Calculated properties

| Formula | System | Method | Remark | Result |
|---|---|---|---|---|
| diamond cubic silicon | Zr interstitial defect (Zr<sub>i</sub>), charge 0, spin 1, about C3v symmetry, nucleus: Si with 4 Si at 2.34 to 2.47 Å and 1 Zr at 2.78 Å, 2.78 Å from the atom with the most spin, mean of 3 alike | DFT-HSE06 | the ground state is unsure; not fully relaxed; the isotropic part lacks core polarization | principal ²⁹Si hyperfine value (smallest in size) 3.13 MHz; principal ²⁹Si hyperfine value (middle in size) 4.02 MHz; principal ²⁹Si hyperfine value (largest in size) -14.4 MHz |
| the gas-phase dissociative ionization e⁻ + N2H4 → N2H3 + H⁺ + 2 e⁻ | parent molecule: hydrazine | CCSD(T)//ωB97X-D3(BJ) | - | thermochemical threshold energy at 0 K 17.07 eV |